AgCu3In4Te8 (P1, No. 1) | r2SCAN+rVV10 | elastic constant (C45): 0.1 GPa | elastic constant (C46): -0.1 GPa | elastic constant (C56): -0.2 GPa